Calculations on the (010) facet of orthorhombic Co1 V5 (Cmmm) (t_film = 12.2 Å) with r2SCAN meta-GGA yield a mean distance to the nearest neighbour of 2.464 Å, a distance between the film's outermost nuclei of 10.11 Å and a shortest distance between two atoms of 2.416 Å.
With HSE06 hybrid DFT, we obtain for the Ti(Hf) defect in a sheet of hafnium disulfide (Ti doping level: 6.25%) an ionization potential of 7.02 eV.
Calculations on orthorhombic Ni4 Si4 Zr3 (Immm) with HSE06 hybrid DFT yield a density of states within about 0.4 eV of the Fermi level of 0.262 states/eV per atom.
With HSE06 hybrid DFT, we obtain for the Sn(Ni) defect in cubic Ni1 Ti2 (Fd-3m) (1 in every 8 substituted) a substitution energy of 0.73 eV.
With HSE06 hybrid DFT, we obtain for tetragonal Ge1 O6 Sc1 Ta1 (P42nm) a formation energy of -2.74 eV per atom.
With r2SCAN+rVV10, we obtain for the Al(Sn) defect (site 1 of 3) in trigonal Pt1 S4 Se4 Sn3 (P3m1) (1 in every 9 substituted) a substitution energy of -0.65 eV.
Calculations on the (100) facet of tetragonal zirconium monosulfide (P4/nmm) (t_film = 5.4 Å) with DFT (PBEsol) (remark: doubtful: the cell's symmetry or starting geometry may have kept it from a lower structure) yield a surface energy of 1.37 J/m².
Calculations on the (010) surface of FrAsH (C2/m) (11.5 Å film) with HSE06 hybrid DFT yield a calculated band gap of 0.62 eV.
With DFT (PBEsol), we obtain for the neutral V(Cu) defect in orthorhombic Al1 Cu1 Ni1 Pt1 (Pmmm) (simulation box of 32 atoms) a density of states within about 0.4 eV of the Fermi level of 0.392 states/eV per atom.
Calculations on monoclinic S5 Se1 Sn3 (Cm) with rev-vdW-DF2 (remark: doubtful) yield a hole mass (harmonic mean over directions) of 0.628 m_e.
Calculations on the neutral V(Se) defect (site 3 of 3) in a sheet of Ga2 In2 Se3 Te1 (32-atom cell, μi = μi(pure element)) with vdW-DF2 (remark: doubtful: it includes the strain energy of another functional's geometry) yield a formation energy of 1.25 eV.
With HSE06 hybrid DFT, we obtain for the (010) facet of orthorhombic Au4 Ge1 Zn1 (Fddd) (t_film = 6.7 Å) a density of states within about 0.2 eV of the Fermi level of 0.353 states/eV per atom.
With OFR2, we obtain for cubic calcium hexafluorozirconate (remark: doubtful: it includes the strain energy of another functional's geometry) a formation energy of -3.80 eV per atom.
With HSE06 hybrid DFT, we obtain for the (010) surface of Ru5Rh (Cm) (5.4 Å film) a work function of 4.55 eV.
With HSE06 hybrid DFT, we obtain for the (010) facet of monoclinic Cr1 Nb1 Te5 (P21/m) (t_film = 9.3 Å) (remark: doubtful: the run may have ended in a false, metastable or unconverged electronic or spin state) a net magnetic moment of 0.43 μB per atom.
Calculations on a neutral S vacancy (site 7 of 7) in TaW3S7Te (P3m1) (36-atom cell) with r2SCAN+D3(BJ) yield a mean outward shift of the defect site's first shell of neighbours of 0.194 Å and a largest shift of a host atom of 0.462 Å.
Calculations on the (11-20) surface of RbGaPH (P3m1) (7.9 Å film) with r2SCAN+D3(BJ) yield a calculated band gap of 1.93 eV.
With DFT (PBEsol), we obtain for the (010) facet of monoclinic Cd2 Cu1 Ga1 S4 (Cm) (t_film = 3.9 Å) a calculated band gap of 1.63 eV.
Calculations on the neutral V(Ge) defect (site 2 of 2) in 4H-germanium carbide (supercell size: 32 atoms, chemical potential limit: C-rich) with r2SCAN meta-GGA yield a formation energy of 6.89 eV.
Calculations on the neutral V(Al) defect (next to 6 Al and 6 Ti) in trigonal Al2 C4 Nb1 Ti5 (P3m1) (simulation box of 48 atoms) with r2SCAN meta-GGA yield a density of states within about 0.4 eV of the Fermi level of 0.386 states/eV per atom.
Calculations on a neutral Ra vacancy in Ra2MgF6 (I4/mmm) (45-atom cell) with DD-RSH-CAM (remark: doubtful: the run may have ended in a false, metastable or unconverged electronic or spin state) yield a calculated widest gap near the Fermi level of 7.254 eV and a calculated gap between filled and empty levels of 0.000 eV.
Calculations on tetragonal Ag1 Mg1 Sr1 (P4/nmm) with PET-OMat-S (machine-learned potential) yield a volume of 28.9 Å³ per atom.
Calculations on rutile MgF2 (P42/mnm) with DFT-LDA yield a calculated widest gap near the Fermi level of 6.584 eV and a calculated gap between filled and empty levels of 6.584 eV. As measured, MgF2 (P42/mnm) has a band gap of 12.0 eV.
Calculations on the (101) facet of tetragonal B2 Fe2 Gd1 (I4/mmm) (t_film = 6.7 Å) with DFT (PBEsol) yield a density of states within about 0.2 eV of the Fermi level of 0.516 states/eV per atom, a spin polarisation near the Fermi level of -20.09 % and a largest spin moment on one atom of 6.898 μB.